* Pd8Si2P [C2/m]: PBEsol (remark: without LO-TO splitting) highest zone-center phonon 385 cm⁻¹
* In3GaSe4 [Cm]: PET-OMAD-S+D3(BJ) (machine-learned potential) (remark: without LO-TO splitting) highest zone-center phonon 262 cm⁻¹
* Ni2Au3CuSn6 [P-31m]: PBEsol (remark: without LO-TO splitting) highest zone-center phonon 235 cm⁻¹
* TlInF3 [C2/m]: PET-MAD-S 1.6 (machine-learned potential) (remark: without LO-TO splitting) highest zone-center phonon 405 cm⁻¹
* TlNbOF4 [C2]: r2SCAN (remark: without LO-TO splitting) highest zone-center phonon 742 cm⁻¹
* Mg2La8In [C2/m]: PET-OMat-S (machine-learned potential) (remark: without LO-TO splitting) highest zone-center phonon 197 cm⁻¹
* TiMn2Sb [Fm-3m]: PBEsol (remark: without LO-TO splitting) highest zone-center phonon 259 cm⁻¹
* Pd5AgZn4 [P4/mmm]: PBEsol (remark: without LO-TO splitting) highest zone-center phonon 221 cm⁻¹
* La2Zn3Al6 [P-62m]: PET-OMat-S (machine-learned potential) (remark: without LO-TO splitting) highest zone-center phonon 391 cm⁻¹
* InGaNAs [Pmc21]: PET-OMAD-S (machine-learned potential) (remark: without LO-TO splitting) highest zone-center phonon 561 cm⁻¹
* Mg3Sc3CuGe2 [P-62m]: PET-OMAD-S (machine-learned potential) (remark: without LO-TO splitting) highest zone-center phonon 332 cm⁻¹
* Sc5Ga2N7 [C2/m]: PBEsol (remark: without LO-TO splitting) highest zone-center phonon 628 cm⁻¹
* Fe2Co2Ni [R3m]: MACE-MPA-0 (machine-learned potential) (remark: without LO-TO splitting) highest zone-center phonon 225 cm⁻¹
* AuCu4 [I4/m]: PET-OMat-S (machine-learned potential) (remark: without LO-TO splitting) highest zone-center phonon 201 cm⁻¹
* Ni2CuAl [I4/mmm]: PBEsol (remark: without LO-TO splitting) highest zone-center phonon 335 cm⁻¹
* AuAsO3 [C2/m]: PBEsol (remark: without LO-TO splitting) highest zone-center phonon 714 cm⁻¹
* Ta5Ru [Cmmm]: PBEsol (remark: without LO-TO splitting) highest zone-center phonon 201 cm⁻¹
* Pd5Ni [R32]: MEAM (force field) (remark: without LO-TO splitting) highest zone-center phonon 207 cm⁻¹
* TlCdCrCl6 [P312]: MACE-MPA-0 (machine-learned potential) (remark: without LO-TO splitting) highest zone-center phonon 302 cm⁻¹
* Cs2TlSb [Imm2]: PBEsol (remark: without LO-TO splitting) highest zone-center phonon 119 cm⁻¹
* Zr5In [Cmmm]: PBEsol (remark: without LO-TO splitting) highest zone-center phonon 185 cm⁻¹
* Fe2CoPd3 [P4/mmm]: PBEsol (remark: without LO-TO splitting) highest zone-center phonon 252 cm⁻¹
* Nb3V3Pt2 [R32]: PBEsol (remark: without LO-TO splitting) highest zone-center phonon 289 cm⁻¹
* YIrPtSi2 [P4/nmm]: PBEsol (remark: without LO-TO splitting) highest zone-center phonon 462 cm⁻¹
* PtPd5 [P-6m2]: EAM (force field) (remark: without LO-TO splitting) highest zone-center phonon 200 cm⁻¹
* RbKBi2O4 [C2]: SevenNet-0 (machine-learned potential) (remark: without LO-TO splitting) highest zone-center phonon 527 cm⁻¹
* ZrCuSn [P63mc]: MACE-MPA-0 (machine-learned potential) (remark: without LO-TO splitting) highest zone-center phonon 205 cm⁻¹
* K2MnCl4Br2 [I4/mmm]: PBEsol (remark: without LO-TO splitting) highest zone-center phonon 347 cm⁻¹
* SrMgPd2 [R-3m]: PET-MAD-S 1.6 (machine-learned potential) (remark: without LO-TO splitting) highest zone-center phonon 286 cm⁻¹
* TiRuCoGe [F-43m]: PET-OMat-S (machine-learned potential) (remark: without LO-TO splitting) highest zone-center phonon 242 cm⁻¹
* Fr2PdBr6 [Fm-3m]: PBEsol (remark: without LO-TO splitting) highest zone-center phonon 254 cm⁻¹
* NbNiSi [P4/nmm]: MACE-MPA-0 (machine-learned potential) (remark: without LO-TO splitting) highest zone-center phonon 382 cm⁻¹